With hybrid DFT (HSE06), we obtain for In4BNAs4 (R3m, no. 160) a calculated energy gap of 0.00 eV. With hybrid DFT (HSE06), we obtain for TaMn2P2 (I4/mmm) (on the lattice of ZrMn2P2) a calculated energy gap of 0.00 eV.